Calculated properties

## CdHg4SeSTe3 (Pm, No. 6)
MS-PBEl results
remark: doubtful: it includes the strain energy of another functional's geometry
E_f: -0.21 eV/atom

## ordered SiS0.5Se1.5 (Cm, No. 8), I dopant on a Se site (ISe) (site 1 of 3), 1 of 24 replaced
rVV10 results
remark: doubtful: the moment doesn't fit the electron count, so bands are partly filled on this k-mesh
total spin magnetic moment of the cell: 0.750 Bohr magnetons
maximum spin magnetic moment on a single atom: 0.090 Bohr magnetons

## Nb8NiPt3 (C2/m, No. 12)
DFT-r2SCAN results
E_f: -0.38 eV/atom

## BaCuO2 (barium cuprate) (P3121, No. 152)
DFT-HSE06 results
calculated energy gap: 0.00 eV

## YRhAu2 (I-4m2)
DFT (LDA) results
electronic DOS in a window of about ±0.2 eV centered on the Fermi energy: 0.400 states/eV per atom
average v_F: 5.086 10⁵ m/s

## Zn2Y3InGe2N8 (C2, No. 5)
DFT-PBEsol results
absorption edge at α = 10 μm⁻¹: 2.811 eV
reflectance R at λ = 589 nm: 25.08 %
n at 589 nm: 2.993
imaginary part of the refractive index at 589 nm: 0.190
n at 193 nm: 2.145
imaginary part of the refractive index at 193 nm: 1.815

## LaPd4Ag2 (I4/mmm, No. 139), Cu dopant on an Ag site (CuAg), 1 of 8 replaced
DFT-r2SCAN results
ΔE_sub: 0.08 eV

## ordered NiSe0.5S1.5, Te dopant on a Se site (TeSe) in a sheet, 1 of 6 replaced
DFT-PBEsol results
remark: doubtful
ionisation energy: 5.29 eV

## haydeeite (MgH6Cu3O6Cl2), neutral interstitial Li atom (Li_i), relative to the pure elements, supercell of 36 atoms
MACE-MPA-0 (machine-learned potential) results
formation energy: -1.80 eV

## Ba2Mg2Ga (P-1, No. 2), Cd dopant on a Ga site (CdGa), 1 of 6 replaced
optB88-vdW results
electronic DOS in a window of about ±0.4 eV centered on the Fermi energy: 0.705 states/eV per atom

## ordered BaMg0.75Cd0.25 (Im-3m, No. 229)
PET-OMat-S (machine-learned potential) results
Hill shear modulus: 10.47 GPa
polycrystalline Young's modulus (Hill): 25.47 GPa
highest Gamma-point phonon wavenumber of the calculated cell: 147.8 cm-1
ΔE_mix vs. Pmma BaMg and Pmma BaCd: 5.641 meV atom⁻¹
polycrystalline Poisson's ratio ν (Hill average): 0.217
polycrystalline P-wave velocity: 2.796 km s⁻¹

## Cu2FeAlO4 (P-3m1, No. 164)
r²SCAN+rVV10 results
maximum spin magnetic moment on a single atom: 4.003 Bohr magnetons